DFT results

r²SCAN on HSE06 geometries predicts that the point defect Al(La) in A-La2O3 (charge +1, spin 1/2, about Cs symmetry, nucleus: Al with 4 O at 1.80 to 1.81 Å, part of the defect, 3.39 Å from the atom with the most spin) (remark: the isotropic part lacks core polarization) has an isotropic ²⁷Al hyperfine coupling a of -2.29 MHz and an axial ²⁷Al hyperfine coupling b (A∥ = a + 2b) of 0.49 MHz.
DFT-LDA predicts that wurtzite ZnO alloyed with Ca at 25% of the cation sites (0 GPa, Zn36Ca12O48 quasirandom supercell, single configuration, one polar domain) (remark: not checked against measurements) has an elastic constant C11 of 182 GPa, an elastic constant C12 of 121 GPa, an elastic constant C13 of 109 GPa, an elastic constant C33 of 143 GPa and an elastic constant C44 of 35 GPa.
r²SCAN+rVV10//rev-vdW-DF2 gives the dissociation of adsorbed cyclo[CH(SiCl2)CHCHCHCH] into adsorbed Cp and SiCl2 on the Ni-terminated (100) surface of δ-Ni2Si (lattice parameters b < a < c) (remark: the same calculation in rev-vdW-DF2 missed its lab check) an activation barrier from the adsorbed reactant of 1.43 eV.
GGA-PBEsol gives rutile-phase TiO2 containing 2 Al in place of Ti and 1 vacant O site per 8 formula units ((101) film held at 50% of the full epitaxial strain for a SnO2 substrate, most favorable configuration found, space group P1, ideal rutile coordinate system) (remark: not checked against measurements; undoped rutile TiO2 comes out much too soft; includes local shifts around the defects) a mean polar displacement of Ti along a of 0.066 Å, a mean polar displacement of Ti along b of 0.060 Å and a mean polar displacement of Ti along c of 0.049 Å.
rev-vdW-DF2 predicts that the reaction Ir(cyclo[C(CHCH3)CHCHCHCH])(cod)* → Ir(cod)* + cyclo[C(CHCH3)CHCHCHCH]* on Si-terminated IrSi(011) (axes b < a < c) (cod: 1,5-cyclooctadiene) (remark: this method puts whole depositions too far uphill) has a reaction energy (each species adsorbed separately) of -1.12 eV.
ωB97X-D3(BJ) predicts that gaseous PhCOOH (name: benzoic acid) has a zero-point energy of 3.183 eV.
ωB97M-V//PBE0-D3(BJ) gives the gas-phase reaction Ga(EtCp)3 → Ga(EtCp)2 + EtCp (remark: not checked against measurements) a bond dissociation enthalpy at 298 K of 253.5 kJ/mol, a Gibbs energy of reaction at 298 K and 1 bar of 187 kJ/mol, a Gibbs energy of reaction at 500 K and 1 bar of 139 kJ/mol and a Gibbs energy of reaction at 700 K and 1 bar of 91 kJ/mol.
r²SCAN predicts that monoclinic Hf0.5Zr0.5O2 (P21/c) alloyed with Ce at 12.5% of the metal sites (Hf14Zr14Ce4O64 SQS supercell, one configuration, matched to the polar phase's (001) plane at +2% biaxial strain, own lowest-energy orientation) (remark: not checked against measurements) has a shortest edge of the pseudocubic cell of 5.201 Å, a middle edge of the pseudocubic cell of 5.207 Å and a longest edge of the pseudocubic cell of 5.411 Å.
r²SCAN+rVV10 predicts that initially bare wurtzite ZnO(10-10), after adsorbing 4.5 HBr per nm² (1.34 nm² cell) has a shift of the vacuum level from the unmodified surface (against the potential deep in the slab) of 1.04 eV.
LAK + Landauer transport gives the fcc Ir(111) / ~10 Å melt-quenched TaN / fcc Ir(111) junction (E_min of 3 small samples, layers bottom to top, close-packed rows parallel, leads mutually aligned) (remark: the same calculation in r2SCAN missed its lab check on sharp joins of pure metals; a learned potential made the glass; the film is partly ordered) a specific resistance of 7.09 fΩ m², a mean electron reflection probability of 93.0 % and a Landauer conductance per area of 0.1311 ×10¹⁵ S/m².
r²SCAN predicts that nitrogen substituting for oxygen in amorphous indium gallium oxide with In:Ga = 3:1 (charge -1, as a nitride ion, with N bonded to In at 2.10 Å, In at 2.12 Å, In at 2.12 Å, In at 2.16 Å) (remark: a learned potential made the glass) has a highest harmonic wavenumber of the defect's atoms, with the host held of 662 cm-1 and a Bader charge of that N of -1.54 e.
rev-vdW-DF2//r²SCAN+rVV10 gives the reaction GeH2(g) → GeH2* (addition to dangling bonds; the Ge atom bridges the two sites) at neighbouring atoms of two dimers in one row (bare Si and bare Si) on clean Si(001)-2×1 (2.36 nm² cell) (remark: not checked against measurements; a state with two lone dangling bonds may have a lower, spin-polarized form) a reaction energy (from the separated reactants to the product) of -2.52 eV.
r²SCAN+rVV10 predicts that Ge-doped wurtzite AlN with Ge on 18.8% of cation sites and charge-compensating vacancies on 6.25% of cation sites (0 GPa, Al36Ge9N48 quasirandom supercell, single configuration, one polar domain) (remark: not checked against measurements) has a piezoelectric constant e33 of 1.47 C/m², a piezoelectric constant e31 of -0.60 C/m², a piezoelectric constant e15 of -0.31 C/m² and a piezoelectric constant e31,f of a clamped film of -1.01 C/m².
HSE06 on r²SCAN geometries (VASP) predicts that Sn on B's site at the coherent twin boundary on (111) in BAs in F-43m (a rotation twin, charge +1, relative to its site in the bulk on the polar fault's lower-energy side) (remark: not checked against measurements; uncertain by about 0.005 eV from the potential step across the fault) has a site energy (1.1 Å from the fault's middle towards the anion face, in hexagonal stacking) of -0.124 eV and a site energy (1.7 Å from the fault's middle towards the cation face, in cubic stacking) of -0.051 eV.
r²SCAN gives V_O defect in amorphous Ga-Zn oxide, Ga/Zn = 1/5 (N = 150 atoms, sample 3) (remark: a learned potential made the glass; not checked against measurements) a mean energy over all O sites, relative to the most stable form found (charge +2, each only locally relaxed) of 1.70 eV and a standard deviation of the energy over all O sites (charge +2, each only locally relaxed) of 0.70 eV.
HSE gives an O vacancy in amorphous In-Ga-Zn oxide (In:Ga:Zn = 1:1:4) (156-atom sample no. 1) (remark: a learned potential made the glass; not checked against measurements; the RPA puts such levels lower in energy) a transition level below conduction band (+2/0, between each charge's most stable site) of -0.04 eV.
scalar-relativistic r²SCAN gives an isolated neutral Ca–Cu atom pair (putative electronic ground state) a highest occupied orbital energy (1.8 Å apart) of -3.11 eV, a highest occupied orbital energy (2 Å apart) of -3.18 eV and a highest occupied orbital energy (2.2 Å apart) of -3.28 eV.
r²SCAN predicts that LiRh2Ge in Fm-3m (r2SCAN structure) has a mean Fermi velocity of 8.94 ×10⁵ m/s.
ωB97M-V//ωB97X-D3(BJ) predicts that the WF2(OH)⁺ + F + 2e⁻ channel in electron ionization of gaseous WF3(OH) (remark: not checked against measurements; a ground state's spin is unsure; spin-contaminated) has a thermochemical threshold energy at 0 K of 13.14 eV.
CCSD(T)//ωB97X-D3(BJ) gives the gas-phase dissociative electron attachment e⁻ + As(SiMe3)Cl2 → As(SiMe3)Cl + Cl⁻ (remark: not checked against measurements) a thermochemical threshold energy at 0 K of -0.32 eV.
r²SCAN+rVV10//rev-vdW-DF2 gives the reaction MoH2(EtCp)2(g) + 14 O2(g) → Mo(s) + 14 CO2(g) + 10 H2(g) (remark: this method missed its lab check, putting depositions too far uphill) an electronic reaction energy of -52.70 eV, a reaction free energy with each gas at 1 bar (200 °C) of -58.92 eV, a reaction free energy with each gas at 1 bar (300 °C) of -59.95 eV and a reaction free energy with each gas at 1 bar (400 °C) of -61.00 eV.
LAK on r²SCAN geometries predicts that an O atom (bonded to 1 Ga and 2 Zn; 3.36 Å from the defect) at an O vacancy holding one H (charge -1; as H on metal; the missing O was bonded to 4 Zn; nearest metals Zn at 1.6 Å, Zn at 1.8 Å, Zn at 1.9 Å, Zn at 2.1 Å and Zn at 2.9 Å) in amorphous gallium zinc oxide with an atomic Ga:Zn ratio of 1:2 (remark: such values missed their lab check; a learned potential made the glass; it may ionize in a larger cell; metals trap two of the electrons, and in HSE06 such forms are almost never as stable as charge +1) has a quadrupole coupling C_Q of ¹⁷O of 4.23 MHz.
rev-vdW-DF2 gives one S atom filling a single Ta vacancy 4.2 Å beneath the Si-terminated (10-12) facet of TaSi2 (S moves off-site on relaxation) (remark: this method missed its lab check on pure metals) a substitution energy (S taken from gaseous H2S minus H2, Ta returned to solid Ta) of 3.77 eV.
rev-vdW-DF2 predicts that the reaction Ta(CH3CH(CH2)CH3)(CH3)3Cl* → Ta(CH3C(CH2)CH3)(CH3)3Cl* + H* on Al-terminated Al3Ta(110) (remark: this method puts whole depositions too far uphill) has a reaction energy (each species adsorbed separately) of 0.76 eV.
transition-state theory on optB88-vdW//r²SCAN+rVV10 predicts that tetrakis(dimethylamido)hafnium adsorbed on a full inhibitor layer of acetic acid (bound by AcOH → C2H3O2* + ½ H2; 6.7 per nm²), less one molecule per cell, on bare Cu(111) slab (supercell area 1.48 nm², p_gas = 10 Pa) (remark: not checked against measurements; with estimated vibrations) has a log10 of the equilibrium fractional coverage by the intact molecule, ignoring reactions (250 °C) of -6.7.
rev-vdW-DF2//r²SCAN+rVV10 gives the reaction MoCl5 → MoCl4* + Cl* on amorphous Al2O3 with no terminating surface groups (in-plane cell area 1.11 nm²) (remark: not checked against measurements; one patch of a glass that a learned potential made) a reaction energy (from the separated reactants to the adsorbed products) of -2.90 eV.
CCSD(T)//ωB97X-D3(BJ) predicts that gaseous PF5 (name: phosphorus pentafluoride) (remark: not checked against measurements) has an adiabatic ionization energy (the cation is in loosely held pieces) of 13.00 eV, an adiabatic electron affinity of 0.84 eV and an anion vertical detachment energy of 3.16 eV.
r²SCAN-D4//ωB97X-D3(BJ) predicts that the gas-phase dissociation WFCl2 → WFCl + Cl (remark: not checked against measurements; includes a large, rough spin-orbit shift; a ground state's spin is unsure) has a bond dissociation energy at 0 K of 4.70 eV.
rev-vdW-DF2//r²SCAN+rVV10 gives a neutral Ga atom on Ge's site in hydrogen-covered germanium (111) surface (in-plane supercell area 1.25 nm²) (remark: r2SCAN+rVV10 missed its lab check) a segregation energy from the eighth atomic layer to the top atomic layer (negative if favourable) of 0.19 eV, a segregation energy from the eighth atomic layer to the second atomic layer (negative if favourable) of 0.09 eV, a segregation energy from the eighth atomic layer to the third atomic layer (negative if favourable) of 0.03 eV, a segregation energy from the eighth atomic layer to the fourth atomic layer (negative if favourable) of 0.02 eV and a segregation energy from the eighth atomic layer to the top atomic layer, with that site's H gone to the gas as ½ H2 (negative if favourable) of 0.36 eV.
rev-vdW-DF2 predicts that Al_4 on single-layer WS2 (putative global minimum, unreacted with the surface) (remark: the same calculation in r2SCAN+rVV10 missed its lab check) has a binding energy per atom against isolated adatoms (positive if bound) of 0.79 eV, an energy per atom relative to the bulk metal of 1.37 eV, a binding energy per atom against free atoms (positive if bound) of 1.97 eV and an energy to split into adsorbed clusters of 2 and 2 atoms of 2.14 eV.
r²SCAN-D4//ωB97X-D3(BJ) predicts that Pt(CH2CHCH2)2 + SiH4 → Pt(CH2CHCH2)(SiH3) + CH3CHCH2 (silylation, gas phase) (remark: not checked against measurements; the saddle lies below the separated products; part of the path wasn't followed, so the barrier may be higher) has an activation enthalpy at 298 K (from separated reactants, singlet path) of 33.6 kJ/mol.
rev-vdW-DF2 gives H2O2/RuAl(110), clean surface (non-dissociative adsorption, θ = 1.00 nm⁻²) (remark: at best metastable, as a reacted form is lower in r2SCAN+rVV10) a shortest bond from adsorbate O to surface Ru of 2.21 Å.